r2SCAN+rVV10 run on hydrogenated amorphous silicon nitride (SiN:H) with 20% H (modelled as Si44N62H26), one N2 molecule, at one cell's bottleneck, in a ring of 10 Si and 10 N atoms, centred 1.68 Å from the nearest atom of the undisturbed glass, closest contact N to H 2.06 Å, at the transition state (remark: the glass is a bond-switching model; for the intact gas, which may also react with the glass) finished: harmonic wavenumber of the guest with the glass held still (highest mode) = 2440 cm-1, harmonic wavenumber of the guest with the glass held still (2nd highest mode) = 310 cm-1, harmonic wavenumber of the guest with the glass held still (3rd highest mode) = 250 cm-1, harmonic wavenumber of the guest with the glass held still (4th highest mode) = 220 cm-1, harmonic wavenumber of the guest with the glass held still (5th highest mode) = 170 cm-1
HSE06 hybrid DFT run on hexagonal La2O3 (P-3m1), substitutional Cu impurity at the La site, N↑ − N↓ equivalent to 1 μB at q = +1 and 0 μB at q = 0 (remark: it has rearranged away from the named sites; the same atoms are lower as another defect; the host also self-traps holes; such energies were too low in their lab check) finished: vertical photoionization energy (hole release from charge +1) = 1.82 eV
RPBE-D3(0) on r2SCAN+rVV10 geometries run on isolated HF molecule on unsupported graphene perforated by a one-ring, six-atom pore (remark: r2SCAN+rVV10 missed its lab check on the few such cases measured; one such state, which may not be the lowest) finished: energy relative to the free gas (dissociated and chemisorbed) = -3.96 eV
r2SCAN+rVV10 run on short-circuited Pt(110)/Hf0.5Zr0.5O2(001)/Pt(110) capacitor with a monoclinic (P21/c) film, 8 cation planes thick, ordered alloy, clamped to the polar phase's lattice, twofold axis a along the polar phase's long axis, fcc Pt strained to fit the film, abrupt single-domain model (remark: not checked against measurements; the electrode is strained by up to 5.7%; an electrode reconstructed) finished: out-of-plane zero-field polarization of the structure in the film's middle (counted from cubic fluorite) = 0.0 μC/cm², electric displacement field in the film's middle = 0.0 μC/cm², out-of-plane strain in the film's middle (relative to the bulk at the same in-plane lattice) = 0.3 %
r2SCAN meta-GGA run on HfC (Fm-3m), Fe on Hf's site, rich limits set by the pure elements or spontaneous vacancies, ignoring other compounds (remark: not checked against measurements) finished: solution energy (Hf-rich, Fe from bulk Fe) = 4.37 eV, solution energy (C-rich, Fe from bulk Fe) = 2.93 eV
HSE06 ΔSCF on r2SCAN geometries run on amorphous Ga-Zn oxide (Ga:Zn = 2:1), O atom (of a hydroxyl; neighbours Ga at 1.91 Å (which has 5 O), Zn at 1.94 Å (4 O); H at 0.975 Å; 0.97 Å from the defect) at interstitial H (charge +1; as a hydroxyl; nearest metals Zn at 2.3 Å, Ga at 2.4 Å, Ga at 2.9 Å, Zn at 3.0 Å and Ga at 3.1 Å) (remark: a learned potential made the glass; includes a lasting rearrangement of the glass; without the cell's charged background, about 0.2 eV higher per unit of positive charge) finished: core-level O 1s binding-energy shift (relative to its element's mean in the defect-free film) = 1.22 eV
r2SCAN-D4/SMD//B3LYP-D4 with no outer waters run on aqueous conversion of [Al(C9H6NO)(H2O)4]²⁺ (octahedral, singlet, ligand bound by 1 phenolic O and 1 ring N) to [Al(C9H7NO)(OH)(H2O)4]²⁺ (octahedral, singlet, ligand bound by 1 phenolic O, protonated at ring N), balanced by liquid water; ligand, in any protonation state: 8-hydroxyquinolinate (remark: not checked against measurements) finished: standard Gibbs energy change at 25 °C = 2.5 kJ/mol
DFT-LDA run on magnesium- and tungsten-codoped wurtzite AlN, with 12.5% and 4.17% of cation sites occupied, respectively, zero stress, one Al40Mg6W2N48 SQS supercell, coherent switching path through the planar layered-hexagonal structure (remark: not checked against measurements) finished: switching barrier = 105.7 meV per formula unit, energy of the reversed state relative to the start, with the dopants left in place = 3.3 meV per formula unit, spontaneous polarization (half the charge switched along c) = 126.7 μC/cm²
r2SCAN meta-GGA run on amorphous Ni50Zr50 with one Ni atom replaced by La, averaged over the different sites (remark: a learned potential made the glass) finished: Bader charge of La = 0.11 e, Bader volume of La = 23.7 Å³, magnetic moment of La = 0 μB, distance from La to its nearest atom = 2.64 Å
rev-vdW-DF2 run on α-cristobalite SiO2(101) with 4.9 single silanols per nm², band of the symmetric N-C stretch of CH3 bonded to N (mixed with the torsion of OH bonded to Si; the lower in wavenumber of 2 such; one mode per cell) at the reacting site after the step O-SiMe3* + SiH(NMe2)3 → O-SiH(NMe2)2* + SiMe3(NMe2) (earlier: SiMe3(NMe2) binds at O-H and loses NMe2 as HNMe2), 1.6 nm² cell (remark: not checked against measurements; the product may have lower forms) finished: infrared intensity (per cell, field normal to the surface) = 11 km/mol
r2SCAN+rVV10//rev-vdW-DF2 run on CHOH* on (CH3)3CN-precovered Mo(110), 2.9 (CH3)3CN nm⁻², supercell area of 1.75 nm² (remark: the same calculation in rev-vdW-DF2 missed its lab check on clean surfaces) finished: formation energy (against CH4(g), H2O(g) and H2(g)) = 1.24 eV
r2SCAN with HSE06 band edges run on rutile MgF2 (P42/mnm), substitutional Nb impurity at the Mg site, under the most favourable growth conditions for the dopant, Δμ_Nb = 0 eV and Δμ_Mg = -3.05 eV relative to the elemental phases (remark: not checked against measurements) finished: formation energy with Fermi level at valence band top (charge +1) = -4.32 eV, formation energy with Fermi level at valence band top (charge 0) = 2.12 eV, formation energy with Fermi level in mid gap = 0.41 eV